Within r²SCAN, TlYS2 (P63/mmc) is found to have a formation energy from the elements of -1.7 eV atom⁻¹.
Within HSE, PO2Cl (Pna21) is found to have an average volume per atom of 22 Å^3/atom.
The (001) surface of Ca2Cu3Zn8Al6 (P-1) was studied in r²SCAN, where its γ_surf equals 1.1 J/m^2.
Within r²SCAN+rVV10, Tl3TaSe4 (I-43m) is found to have an average volume per atom of 30 Å^3/atom.
Ni2Al5Te2(0001) surface (P-3m1) (spin-unpolarized) was studied in r²SCAN+rVV10, where its γ_surf equals 0.2 J/m^2.
Within r²SCAN+U, ThTiO4 (I41/amd) is found to have a B0 of 165 GPa.
Within r²SCAN+rVV10, Ba2Sn (Pnma) is found to have a B0 of 22 GPa.
Within r²SCAN+rVV10, K2HfReO6(100) surface (Fm-3m) is found to have a γ_surf of 1.3 J/m^2.
Within r²SCAN, Ti2ReOs (Fm-3m) is found to have a line resistivity at 8 nm linewidth and 300 K (square cross-section, r2SCAN) of 18.0 μΩ-cm.
Within r²SCAN+rVV10, SnGeSeS(012) surface (Pmc21) is found to have a γ_surf of 0.4 J/m^2.
Within r²SCAN, Mg5Fe(CO3)6 (P-3) is found to have an average volume per atom of 9 Å^3/atom.
Within r²SCAN, CuBe2GaSe4 (I-42m) is found to have a formation energy from the elements of -0.7 eV atom⁻¹.